{"compound": "Na3InCo2O6", "space_group": "C2/m", "method": "DFT (LDA)", "energy of mixing from NaCoO2 and NaInO2 in the R-3m structure [meV/atom]": 67.16}